Calculations on the reactant complex of the gas-phase reaction WCl5 + HOSiH2OSiH2OH → W(OSiH2OSiH2OH)Cl4 + HCl (doublet; path: proton relay through the neighboring OH; second reactant: a molecular model of a pair of neighbouring silanols; surface modeled: silica) with PBE0-D3(BJ)//ωB97X-D3(BJ) (remark: not checked against measurements; strong spin-orbit coupling is left out) yield a H(298 K) − ΣH(free reactants, 298 K) of -83.4 kJ mol⁻¹.